Calculated properties

L12 TiAl3 in Pm-3m, zirconium-for-titanium substitution, 1 of 8 replaced; optPBE-vdW; density of states N(E) averaged over approximately EF ± 0.4 eV: 0.549 states/eV per atom
tetragonal YSi2, cerium-for-yttrium substitution, 1 of 10 replaced; optB88-vdW; density of states N(E) averaged over approximately EF ± 0.4 eV: 0.566 states/eV per atom
Ti2NbAl9 in I4/mmm, Sc substituting for Ti, 1 in 8; HSE06; density of states N(E) averaged over approximately EF ± 0.4 eV: 0.285 states/eV per atom
orthorhombic TaW5Mo6 in Immm; HSE12; density of states N(E) averaged over approximately EF ± 0.4 eV: 0.336 states/eV per atom
RuO2 in Pa-3, Al substituting for Ru, 1 in 8; r2SCAN+D3(BJ)-ATM; density of states N(E) averaged over approximately EF ± 0.4 eV: 0.525 states/eV per atom
Ca3Cu2Al7 in C2/m; HSE06; density of states N(E) averaged over approximately EF ± 0.4 eV: 0.310 states/eV per atom
trigonal HfTi2Te6 in P-31c; r2SCAN+D3(BJ); density of states N(E) averaged over approximately EF ± 0.4 eV: 0.442 states/eV per atom
tetragonal Ti2VCN2 in I4/mmm; r2SCAN+rVV10; density of states N(E) averaged over approximately EF ± 0.4 eV: 0.406 states/eV per atom
cubic Fe12PtPd3 in Im-3m, neutral iron monovacancy, supercell size: 32 atoms; r²SCAN; density of states N(E) averaged over approximately EF ± 0.4 eV: 0.800 states/eV per atom; spin polarisation near the Fermi level: -69.44 %; cell spin magnetic moment: 71.36 Bohr magnetons; max. atomic spin moment ms: 3.147 Bohr magnetons
tetragonal BaAg3In4 in P4/mmm, aluminum-for-indium substitution, 12.5% Al-doped; HSE06; density of states N(E) averaged over approximately EF ± 0.4 eV: 0.412 states/eV per atom
monoclinic Sr3Ag8In3 in C2/m, neutral indium antisite on the silver site (6-fold site), supercell size: 28 atoms; PBEsol; density of states N(E) averaged over approximately EF ± 0.4 eV: 0.441 states/eV per atom
Na2CoSe2 in Ibam, Li substituting for Co, 1 in 6; r²SCAN (remark: not the ground state); density of states N(E) averaged over approximately EF ± 0.4 eV: 0.325 states/eV per atom; spin polarisation near the Fermi level: -40.75 %; cell spin magnetic moment: 15.99 Bohr magnetons; max. atomic spin moment ms: 2.447 Bohr magnetons